Calculated properties

Calculations on SrCaAg2Ni2Si4 in C222 with MACE-MPA-0 (machine-learned potential) yield a shear modulus (VRH average) of 43.01 GPa, a Young's modulus (Voigt–Reuss–Hill average) of 110.4 GPa, a νH of 0.283, a polycrystalline longitudinal elastic wave velocity vl of 5.184 km/s, a transverse sound velocity vt of the polycrystalline aggregate of 2.851 km/s and a θD from the mean sound velocity of 361.1 K. With GGA-PBEsol, we obtain for NbPt in P4/nmm a formation energy of -0.4 eV atom⁻¹.